Computed values

* cubic BN (F-43m) doped with Si on 3.12% of the B sites (2.7×10²¹ cm⁻³), neutral dopants on a regular lattice, r2SCAN cell of the dopant-free crystal, SOC off: HSE06 on r²SCAN geometries (remark: not checked against measurements) EF − E_CBM 0.774 eV
* F-43m CdTe containing 4.5×10²⁰ cm⁻³ of Br_Te defects (3.12% of Te sites), periodically repeated neutral impurity, at the pure host's r2SCAN+rVV10 lattice constants, SOC not included: HSE06 on r²SCAN geometries (remark: not checked against measurements; the Fermi level is uncertain; the sampled k-points may miss some valleys) EF − E_CBM 1.013 eV
* In2O3 (Ia-3) with P on 3.12% of the In sites (9.5×10²⁰ cm⁻³), periodic array of neutral dopants, site beside 6 O, at the undoped r2SCAN lattice, site symmetry 2, no spin-orbit coupling: HSE06 on r²SCAN geometries (remark: not checked against measurements) EF − E_CBM 1.743 eV
* P-4m2 GaAlAs2 doped with 1.4×10²¹ cm⁻³ S (6.25% of the As sites), neutral dopants arranged periodically in an ordered alloy, fixed undoped r2SCAN cell, without spin-orbit interaction: TASK on r²SCAN geometries (remark: not checked against measurements; the sampled k-points may miss some valleys) Fermi energy measured from the bottom of the conduction band in the dopant-free host with as many added electrons and a uniform neutralizing background 0.587 eV
* Ge-doped α-Ga2O3 (R-3c) with 6.25% of the Ga sites substituted (2.6×10²¹ cm⁻³), neutral dopants on a regular lattice, r2SCAN cell of the dopant-free crystal, SOC off: HSE06 on r²SCAN geometries (remark: not checked against measurements) EF − E_CBM 1.854 eV
* R3m InGaZnO4 with I substituted for 1.56% of the O atoms (7.7×10²⁰ cm⁻³), Ga and Zn separated into different layers, periodic neutral dopants, 1Ga+3Zn neighbor site, undoped r2SCAN lattice parameters, w/o SOC: TASK on r²SCAN geometries (remark: not checked against measurements) rigid-band EF − E_CBM of the pure host at equal electron concentration 0.918 eV, density of states at the Fermi energy for a rigid-band model of the pristine host with equal electron density 1.5e+21 per eV per cm³
* SiC (polytype 3C, space group F-43m, dopant S, C-site dopant occupancy 3.12%, concentration 1.5×10²¹ cm⁻³), neutral dopants on a regular lattice, r2SCAN cell of the dopant-free crystal, SOC off: HSE06 on r²SCAN geometries (remark: not checked against measurements; the Fermi level is uncertain) EF − E_CBM 0.827 eV
* cubic SrTiO3 (Pm-3m) doped with H on 2.08% of the O sites (1.0×10²¹ cm⁻³), neutral dopants on a regular lattice, r2SCAN cell of the dopant-free crystal, SOC off: HSE06 on r²SCAN geometries (remark: not checked against measurements) EF − E_CBM 0.171 eV
* cubic SrTiO3 (Pm-3m) with Ta on 3.7% of the Ti sites (6.2×10²⁰ cm⁻³), periodic array of neutral dopants, at the undoped r2SCAN lattice, no spin-orbit coupling: r2SCAN meta-GGA (remark: not checked against measurements; forms that distort the whole host were lower) EF − E_CBM 0.113 eV
* Zn2SnO4 (P4122) doped with Hf on 3.12% of the Zn sites (7.7×10²⁰ cm⁻³), dopants: neutral and periodic, site neighbors: 6 O, lattice: undoped r2SCAN, SOC: off: LAK on r²SCAN geometries (remark: not checked against measurements) rigid-band EF − E_CBM of the pure host at equal electron concentration 1.361 eV, density of states at the Fermi energy for a rigid-band model of the pristine host with equal electron density 2.2e+21 per eV per cm³
* F-43m InAs containing 5.6×10²⁰ cm⁻³ of Hf_In defects (3.12% of In sites), periodically repeated neutral impurity, at the pure host's r2SCAN+rVV10 lattice constants, SOC not included: TASK on r²SCAN geometries (remark: not checked against measurements; dopant states pin the Fermi level, so the carrier count is an estimate) rigid-band EF − E_CBM of the pure host at equal electron concentration 0.922 eV, density of states at the Fermi energy for a rigid-band model of the pristine host with equal electron density 4.4e+20 per eV per cm³
* MgZnO2 in space group Pmc2₁ doped to 2.6×10²¹ cm⁻³ with F on the O sublattice (6.25% of sites), ordered alloy, periodic array of neutral dopants, site beside 2 Mg and 2 Zn, at the undoped r2SCAN lattice, site symmetry m, no spin-orbit coupling: LAK on r²SCAN geometries (remark: not checked against measurements; another form is close in energy, and other methods may prefer it) Fermi energy measured from the bottom of the conduction band in the dopant-free host with as many added electrons and a uniform neutralizing background 1.561 eV
* heavily doped InGaZnO4 (R3m) in which 1.4×10²¹ tantalum atoms per cm³ replace 11.1% of the zinc atoms, crystalline, Ga and Zn in distinct layers, ordered neutral dopants, lattice constants fixed at pristine r2SCAN values, dopant site symmetry m, SOC neglected: r2SCAN meta-GGA (remark: not checked against measurements; another form is close in energy, and other methods may prefer it) EF − E_CBM 1.828 eV
* InGaZnO4 (R3m) with Ta on 4% of the In sites (4.9×10²⁰ cm⁻³), crystal with Ga and Zn in separate layers, periodic array of neutral dopants, at the undoped r2SCAN lattice, no spin-orbit coupling: r2SCAN meta-GGA (remark: not checked against measurements; the Fermi level is uncertain) EF − E_CBM 1.062 eV
* diamond (Fd-3m structure) in which arsenic substitutes for 1.56% of the carbon atoms (2.8×10²¹ impurities per cubic centimeter), neutral dopants on a regular lattice, r2SCAN cell of the dopant-free crystal, SOC off: r2SCAN meta-GGA (remark: not checked against measurements; the Fermi level is uncertain) EF − E_CBM 0.403 eV
* BAs (F-43m) with 6.25% of the B atoms replaced by C (2.3×10²¹ cm⁻³), neutral dopants on a regular lattice, r2SCAN cell of the dopant-free crystal, SOC off: LAK on r²SCAN geometries (remark: not checked against measurements; the band is ill-defined at some k-points; the Fermi level is uncertain) EF − E_CBM 0.398 eV
* Zn2SnO4 (P4122) with Ga on 6.25% of the Zn sites (1.5×10²¹ cm⁻³), periodic array of neutral dopants, site beside 6 O, at the undoped r2SCAN lattice, site symmetry 2, no spin-orbit coupling: r2SCAN meta-GGA (remark: not checked against measurements; another form is close in energy, and other methods may prefer it) EF − E_CBM 1.387 eV
* MgZnO2 in space group Pmc2₁ doped to 2.6×10²¹ cm⁻³ with In on the Zn sublattice (12.5% of sites), neutral dopants arranged periodically in an ordered alloy, fixed undoped r2SCAN cell, without spin-orbit interaction: HSE06 on r²SCAN geometries (remark: not checked against measurements) Fermi energy measured from the bottom of the conduction band in the dopant-free host with as many added electrons and a uniform neutralizing background 1.692 eV
* AlP (F-43m) with 6.25% of the Al atoms replaced by Si (1.5×10²¹ cm⁻³), neutral dopants on a regular lattice, r2SCAN cell of the dopant-free crystal, SOC off: LAK on r²SCAN geometries (remark: not checked against measurements) EF − E_CBM 0.417 eV
* ZnTe (F-43m) with 6.25% of the Te atoms replaced by Cl (1.1×10²¹ cm⁻³), periodically repeated neutral impurity, at the pure host's r2SCAN+rVV10 lattice constants, SOC not included: r2SCAN meta-GGA (remark: not checked against measurements; the sampled k-points may miss some valleys) Fermi energy measured from the bottom of the conduction band in the dopant-free host with as many added electrons and a uniform neutralizing background 0.689 eV
* BAs (F-43m) with 6.25% of the As atoms replaced by Se (2.3×10²¹ cm⁻³), neutral dopants on a regular lattice, r2SCAN cell of the dopant-free crystal, SOC off: TASK on r²SCAN geometries (remark: not checked against measurements) rigid-band EF − E_CBM of the pure host at equal electron concentration 0.464 eV, density of states at the Fermi energy for a rigid-band model of the pristine host with equal electron density 8.9e+21 per eV per cm³
* cubic SrTiO3 (Pm-3m) with Nb on 6.25% of the Ti sites (1.0×10²¹ cm⁻³), periodic array of neutral dopants, at the undoped r2SCAN lattice, no spin-orbit coupling: r2SCAN meta-GGA (remark: not checked against measurements; forms that distort the whole host were lower) EF − E_CBM 0.159 eV
* F-43m AlAs containing 3.4×10²⁰ cm⁻³ of S_As defects (1.56% of As sites), neutral dopants on a regular lattice, r2SCAN cell of the dopant-free crystal, SOC off: LAK on r²SCAN geometries (remark: not checked against measurements) EF − E_CBM 0.194 eV
* CdTe (F-43m) with Cl on 6.25% of the Te sites (9.0×10²⁰ cm⁻³), periodic array of neutral dopants, at the undoped r2SCAN+rVV10 lattice, no spin-orbit coupling: TASK on r²SCAN geometries (remark: not checked against measurements; the Fermi level is uncertain; the sampled k-points may miss some valleys) EF − E_CBM 1.010 eV